Computed values

Fe-Zn-Ga compound Fe5Zn2Ga (space group I4/mmm) / DFT (r2SCAN) / product of resistivity and electron mean free path along the least favourable axis: 13.5 ×10⁻¹⁶ Ω m² / charge-current spin polarization P_j: 56 %
MgPd12In3 (space group P4/mmm) / DFT (r2SCAN) / product of resistivity and electron mean free path along the least favourable axis: 16.3 ×10⁻¹⁶ Ω m²
Ca-Ag-Zn compound Ca6AgZn2 (space group Immm) / DFT (r2SCAN) / product of resistivity and electron mean free path along the least favourable axis: 32.9 ×10⁻¹⁶ Ω m² / charge-current spin polarization P_j: 6 %
LaYCo (space group P21/m) / DFT (r2SCAN) / product of resistivity and electron mean free path along the least favourable axis: 29.0 ×10⁻¹⁶ Ω m²